Calculated properties

crystal; space group; method; result
monoclinic LaBiO₂S; P2₁/m, no. 11; r2SCAN; "calculated Eg^dir 3.13 eV; calculated Eg (with SOC) 2.52 eV"
rhombohedral LiBaB₉O₁₅; R3c, no. 161; r2SCAN; "electron eff. mass (ab plane) 0.65 m0; me* along c 0.63 m0"
monoclinic Ca₂GaMoO₆; P2₁/c, no. 14; r2SCAN+U shifted to the HSE06 gap; "refractive index at 589 nm at 54° to the c axis 2.32; refractive index nb at 589 nm 2.41; index of refraction at 589 nm along a principal axis tilted 19° from a 2.49"
ScZrCuZn; F-43m; r2SCAN; "number of electrons in occupied 3d states per Zn atom 9.9; centre of gravity of the occupied Zn 3d states with respect to the Fermi energy -7.30 eV"